DFT results

Calculations on an O atom (bonded to 2 Ga and 1 Zn at 1.82 to 1.99 Å) in amorphous InGaZnO4 (cooled at 3 K/ps) (defect-free, quenched sample 7) with r²SCAN with semicore states (remark: such values missed their lab check; a learned potential made the glass) yield a ¹⁷O NMR quadrupolar coupling parameter C_Q of 4.93 MHz.